Calculated properties

HSE06 hybrid DFT gives Ni8InSn2 (Immm) a density of states N(E) averaged over approximately E_F ± 0.4 eV of 0.531 states/eV per atom. DFT (PBEsol) gives Li3Ag2O4 (C2/m) a density of states N(E) averaged over approximately E_F ± 0.4 eV of 0.430 states/eV per atom. r2SCAN meta-GGA gives a C_i^{0} center in fcc Al (27 atoms/cell) (remark: doubtful: the k-mesh, or the interpolation on it, may be too coarse) a density of states N(E) averaged over approximately E_F ± 0.4 eV of 0.344 states/eV per atom. vdW-DF3-opt1 predicts that an Ag_Zn^{0} center in LaAg2Zn (R-3m) (32 atoms/cell) has a density of states N(E) averaged over approximately E_F ± 0.4 eV of 0.666 states/eV per atom. vdW-DF3-opt2 predicts that Nb5Te4 (I4/m) has a density of states N(E) averaged over approximately E_F ± 0.4 eV of 0.658 states/eV per atom. r2SCAN meta-GGA gives MnFePt2Ni8 (C2/m) a density of states N(E) averaged over approximately E_F ± 0.4 eV of 0.761 states/eV per atom, a near-E_F spin polarization of -59.94 %, an arithmetic mean of the Voigt and Reuss shear moduli of 100.0 GPa, an isotropic Young's modulus in the Voigt–Reuss–Hill (VRH) scheme of 258.8 GPa, a largest local magnetic moment (spin contribution) of 3.821 μB and an energy of mixing ΔE_mix (reference states: MnPtNi4 and FePtNi4, both in space group Cmmm) of -2.798 meV per atom. rVV10 gives a W_Bi center (site 1 of 2) in InBi4Te7 (P-3m1) (doped with 25% tungsten) a density of states N(E) averaged over approximately E_F ± 0.4 eV of 0.508 states/eV per atom. AM05 predicts that a La_Sr center (4-fold site) in Sr5Ge3 (I4/mcm) (doped with 5% lanthanum) (remark: doubtful: the average over energy may be far from the value at the Fermi level itself, and can even change the other way) has a density of states N(E) averaged over approximately E_F ± 0.4 eV of 0.415 states/eV per atom. DFT (PBEsol) predicts that Au substituting for Pt in FePtPdNi5 (Amm2) (1 in 4) has a density of states N(E) averaged over approximately E_F ± 0.4 eV of 1.179 states/eV per atom, a M_tot per cell of 26.24 μB and a largest local magnetic moment (spin contribution) of 2.969 μB. HISS gives Fe2MnSnN (P4/mmm) a density of states N(E) averaged over approximately E_F ± 0.4 eV of 0.192 states/eV per atom, a near-E_F spin polarization of -22.12 % and a largest local magnetic moment (spin contribution) of 3.741 μB. HSE12s gives V2MoCr (Fm-3m) a density of states N(E) averaged over approximately E_F ± 0.4 eV of 0.837 states/eV per atom. r2SCAN meta-GGA gives a neutral Zn vacancy in Ti3ZnC2 (P63/mmc) (48-atom cell) a density of states N(E) averaged over approximately E_F ± 0.4 eV of 0.451 states/eV per atom.